First-principles data

crystal; symmetry; system; method; result
MnNiP; P-62m; (10-10) in-plane biaxial strain of +1.6%; PBEsol; magnetic moment 0.75 μB per atom
PbZnTe₂; -; 2D sheet, biaxial strain ε∥ = +1%; PBE; electron affinity 4.50 eV